First-principles data

Crystal	Space group	Theory	Modulus of rigidity (G) [GPa]	Elastic modulus [GPa]
BaCd₃S₄	P2/c	r²SCAN	12	34
B₈ErHo	Cmmm	r2SCAN+rVV10	150	355
TaSe3	P21/m	r2SCAN+D4	25	63
CsGe₂NiTe₆	P312	r2SCAN+rVV10	10	26
O₇Si₂W	P4bm	r²SCAN	46	117
Pt₃Sc	P6₃/mmc	r²SCAN	93	245
N₁₁NaNb₄Sc₂Ti₄	P3̄m1	r²SCAN	157	387
Na2Th2Ir5Si5	P4/nmm	r2SCAN+rVV10	44	110
B₁₂O₂RbSc₃Zr₄	P6̄m2	r²SCAN	156	367
HoNi4In	P63mc	r²SCAN	60	159
CaSb₃Y₂	Immm	r²SCAN	23	60
Sr2PtO4	P-62m	r²SCAN	54	142
MgTi3N4	Pm-3m	r²SCAN	207	495
GaSm₂Tc₃	P6₃/mmc	GGA-PBEsol	43	117
As₂HfMg	P3m1	r²SCAN	20	55
K₂La₂NaO₁₂V₃	C2/c	r²SCAN	19	50
NTi₃	P6₃22	r²SCAN	77	201
Ta3Nb4C7	P63/m	r²SCAN	218	533
NaLiGa2Te4	I-4	r2SCAN+rVV10	9	24
CsNa2As	Pmmn	r2SCAN+rVV10	8	20
oxammite ((NH₄)₂C₂O₄·H₂O)	-	r²SCAN	12	32
As₅Ba₂In₅	Pnma	r2SCAN+rVV10	28	71
NNbO₇Rb₄Sr₂Zr	Pc	r2SCAN+rVV10	44	110
Ba₈Ga₃	C2/m	r2SCAN+rVV10	9	23